- wurtzite AlN (space group P63mc), Ca on Al's site next to Mg on Al's site, charge 0, spin 1, about Cs symmetry, nucleus: Mg with 4 N at 2.00 to 2.06 Å, part of the defect, 3.3 Å from the atom with the most spin: PBEsol on HSE06 geometries (remark: the ground state is unsure; the isotropic part lacks core polarization) A_iso(²⁵Mg) 1.74 MHz, b(²⁵Mg) = (A∥ − a)/2 -0.16 MHz
- rock-salt magnesia, B_Mg-Ti_Mg associate, charge 0, spin 3/2, about C1 symmetry, nucleus: Mg with 6 O at 2.02 to 2.12 Å and 1 B at 2.53 Å, 4.26 Å from the atom with the most spin: PBEsol on HSE06 geometries (remark: a state with opposed spins is lower; the ground state is unsure; the isotropic part lacks core polarization) A_iso(²⁵Mg) -2.23 MHz, b(²⁵Mg) = (A∥ − a)/2 -0.07 MHz
- ordered Hf0.5Zr0.5O2 (space group No. 7), Mg_Hf-V_O associate, polar orthorhombic phase, Hf and Zr in alternate (001) planes, charge +1, spin 1/2, on the O site with 2 Hf and 1 Zr at a mean 2.11 Å, about C1 symmetry, nucleus: Mg with 6 O at 2.06 to 2.31 Å, part of the defect, 2.21 Å from the atom with the most spin: DD-PBE0 on HSE06 geometries (remark: this charge is never the stable one; the isotropic part lacks core polarization) A_iso(²⁵Mg) 1.69 MHz, b(²⁵Mg) = (A∥ − a)/2 -0.28 MHz
- diamond (carbon), Mg_C-O_C associate, charge +2, spin 1, about C3v symmetry, nucleus: Mg with 1 O at 1.77 Å and 11 C at 1.87 to 2.57 Å, part of the defect, 1.87 Å from the atom with the most spin: r2SCAN on HSE06 geometries (remark: the isotropic part lacks core polarization) A_iso(²⁵Mg) 10.5 MHz, b(²⁵Mg) = (A∥ − a)/2 3.14 MHz
- hexagonal boron nitride, Mg_B-Mg_B associate, at the measured lattice, charge -1, spin 1/2, about C1 symmetry, nucleus: Mg with 4 N at 1.89 to 2.37 Å, part of the defect, 2.0 Å from the atom with the most spin: HSE06 (remark: this charge is never the stable one; the isotropic part lacks core polarization) A_iso(²⁵Mg) 5.77 MHz, b(²⁵Mg) = (A∥ − a)/2 -0.60 MHz
- bixbyite In2O3 (space group Ia-3), Mg on In's site next to Ti on In's site, charge +1, spin 1/2, on the In site with 6 O at a mean 2.18 Å and the In site with 6 O at a mean 2.19 Å, about C1 symmetry, nucleus: Mg with 6 O at 2.07 to 2.48 Å, part of the defect, 2.48 Å from the atom with the most spin: DD-PBE0 on HSE06 geometries (remark: a lower, rearranged state exists; the isotropic part lacks core polarization) A_iso(²⁵Mg) 0.56 MHz, b(²⁵Mg) = (A∥ − a)/2 -0.16 MHz
- wurtzite gallium(III) nitride, Li_Ga-Mg_Ga associate, charge -1, spin 1, about Cs symmetry, nucleus: Mg with 4 N at 2.02 to 2.05 Å, part of the defect, 2.04 Å from the atom with the most spin: r2SCAN on HSE06 geometries (remark: the isotropic part lacks core polarization) A_iso(²⁵Mg) 1.82 MHz, b(²⁵Mg) = (A∥ − a)/2 -0.34 MHz
- theta-aluminum oxide, Mg_Al-Mg_Al associate, charge +1, spin 3/2, on the Al site with 4 O at a mean 1.77 Å and the Al site with 6 O at a mean 1.93 Å, about C1 symmetry, nucleus: Mg with 4 O at 1.85 to 1.93 Å, part of the defect, 1.91 Å from the atom with the most spin: DD-PBE0 on HSE06 geometries (remark: the isotropic part lacks core polarization) A_iso(²⁵Mg) 3.31 MHz, b(²⁵Mg) = (A∥ − a)/2 -0.07 MHz